Calculated properties

| crystal | space group | system | method | remark | result | experiment |
|---|---|---|---|---|---|---|
| CuSr | R-3m, No. 166 | (11-20) surface, 6.4 Å slab | HSE | - | vacuum work function 2.88 eV | - |
| In2ZrSc9 | P4/mmm, No. 123 | scandium-site hafnium (Hf_{Sc}) (site 1 of 4), 1-in-18 replacement | PBEsol+SOC | - | substitutional energy 0.00 eV | - |
| ordered RuGe0.2Si0.8 | P4/mmm, No. 123 | (110) surface, 6.2 Å slab | r²SCAN | - | surface energy σ 1.70 J m-2 | - |
| Ti4HfC2N3 | I4mm, No. 107 | hafnium-site niobium (Nb_{Hf}), 1-in-5 replacement | r²SCAN | - | cell parameter a 3.066 Å; c lattice constant 21.72 Å; average of the 6 shortest interatomic distances from the doping site 2.195 Å; relative change in volume per atom -0.510 % | - |
| Zn4AgNi | - | thin film exposing the (100) face, film thickness ca. 13 Å, Miller indices {001} in the underlying tetragonal lattice, Cd substitution at the outermost Zn positions | HSE | - | computed E_gap 0.00 eV | - |
| PdCrAs | Pnma, No. 62 | (001) surface, 11.3 Å slab | r²SCAN | - | net magnetic moment μ 1.09 μB per atom | - |
| AlCr6P | Pm-3, No. 200 | chromium-site iron (Fe_{Cr}), 1-in-24 replacement | r²SCAN | - | substitutional energy 0.75 eV | - |
| TiO2 | P63/mmc | - | HSE12 | - | computed E_gap 5.51 eV | TiO2 (anatase, I41/amd): band gap 3.2 eV (bulk) |
| Zr2CaTeO8 | Cmmm, No. 65 | oxygen-site chlorine (Cl_{O}) (next to 1 Ca, 1 Te and 1 Zr), 1-in-16 replacement | r²SCAN | - | cell parameter a 6.884 Å; b-axis length 6.940 Å; c lattice constant 6.758 Å; average of the 3 shortest interatomic distances from the doping site 2.641 Å; relative change in volume per atom 4.719 % | - |
| BiZr | P4/nmm, No. 129 | (100) surface, 11.9 Å slab | rMS-RPBEl | doubtful: it includes the strain energy of another functional's geometry | surface energy σ 1.20 J m-2 | - |
| benitoite-type BaSi4O9 | - | silicon-site gold (Au_{Si}) (6-fold site), 1-in-8 replacement | mTASK | - | net spin magnetic moment per cell 0.995 Bohr magnetons; largest atomic spin magnetic moment 0.428 Bohr magnetons | - |
| PtTaSSe3 | P3m1, No. 156 | neutral selenium-on-sulfur antisite (Se_{S}), supercell of 24 atoms | r2SCAN+D3(BJ) | - | average outward relaxation of the first-neighbor shell around the defect 0.165 Å; maximum host-atom displacement Δr_max 0.214 Å | - |
| ordered Cd0.8Hg0.2O | C2/m, No. 12 | oxygen-site sulfur (S_{O}) (next to 6 Cd), 1-in-15 replacement | HSE | doubtful: it includes the strain energy of another functional's geometry | substitutional energy 1.47 eV | - |
| BaLaNO | Pmc21 | neutral La vacancy, 32-atom cell, from the pure elements | r2SCAN+D4 | doubtful: it includes the strain energy of another functional's geometry | ΔE_f 7.49 eV | - |
| ordered HfS1.2Se0.8 | C2/m, No. 12 | - | rVV10 | - | computed minimum vertical band gap 0.860 eV | - |
| Cu4Bi4Hf2O8Se3S | Amm2 | - | r²SCAN | - | E_form -1.55 eV/atom | - |
| CuCa2Ge2 | C2/m, No. 12 | (010) surface, 6.5 Å slab | HSE | doubtful: it includes the strain energy of another functional's geometry | surface energy σ 1.13 J m-2 | - |
| Co6FeMn5 | Cmmm, No. 65 | - | HISS | - | net magnetic moment μ 2.55 μB per atom | - |
| Y4Ga2O | I4/mmm | (100) surface, 9.0 Å film | DFT-LDA | - | electronic DOS in a window of about ±0.2 eV centered on the Fermi energy 0.727 states/eV per atom | - |
| Ni8N | Fm-3m, No. 225 | nickel-site iron (Fe_{Ni}) (13-fold site), 1-in-32 replacement | GGA-PBEsol | - | electronic DOS in a window of about ±0.4 eV centered on the Fermi energy 1.435 states/eV per atom; spin polarization near the Fermi level -33.39 %; net spin magnetic moment per cell 11.71 Bohr magnetons; largest atomic spin magnetic moment 2.202 Bohr magnetons | - |
| Al3NiY3 | P-1, No. 2 | neutral aluminum vacancy (V_{Al}) (next to 2 Al and 3 Ni), supercell of 28 atoms | vdW-DF-C09 | - | electronic DOS in a window of about ±0.4 eV centered on the Fermi energy 0.888 states/eV per atom | - |
| ScSeCl | - | neutral chlorine-on-selenium antisite (Cl_{Se}) in a sheet, 36 atoms per supercell, pure elements as reference | SevenNet-0 (machine-learned potential) | - | ΔE_f -0.96 eV | - |
| Ba2LuBiO6 | C2/m | neutral Ba vacancy, 30-atom cell, from the pure elements | r²SCAN | - | ΔE_f 9.84 eV | - |
| ordered Cd0.5Zn0.5S0.75Te0.25 | R3m, No. 160 | tellurium-site chlorine (Cl_{Te}), 1-in-4 replacement | DFT-LDA | doubtful: it includes the strain energy of another functional's geometry | substitutional energy -1.17 eV | - |